Calculated properties

| formula | system | functional | remark | result |
|---|---|---|---|---|
| cadmium-doped wurtzite ZnO (25% of cation sites) | (0001) film, -3% biaxial strain, one Zn36Cd12O48 SQS, single-domain | r²SCAN+rVV10 | - | e33 (clamped-ion) -0.72 C/m²; internal-strain part of the piezoelectric stress constant e33 1.80 C/m²; clamped-ion C33 331 GPa |
| Ru(acetylacetonato)3 on (10-15)-oriented Ru with predeposited B at an areal density of 10.6 atoms/nm² | 1.69 nm² cell, acac: acetylacetonate | rev-vdW-DF2 | this method missed its lab check on clean surfaces; the surface itself rearranges; the program warned about an electronic state; the search may have missed a lower arrangement of the layer | ΔE_ads (negative for stable adsorption) -3.18 eV |
| low-density amorphous SiO2 network | reaction Si-O + H2 → Si-H + H-O of one molecule with one Si-O bond, prior to gas exposure, at one typical 1.61 Å bond between the Si to be attacked (bound to 4 O) and the leaving O (bound to 2 Si, bond angle 125°) | r²SCAN+rVV10 | the glass is a bond-switching model | Bader charge on Si at the site of attack 3.26 e; atoms-in-molecules (AIM) net charge of the leaving oxygen -1.63 e |
| CuI + N2H4 → Cu(NH2)2I (gas phase, oxidative addition) | - | ωB97M-V//ωB97X-D3(BJ) | this method missed its lab check on activation energies; spin-contaminated; part of the path wasn't followed, so the barrier may be higher | enthalpy of activation at 298 K measured from the separated reactants along the singlet path 31.8 kJ mol⁻¹ |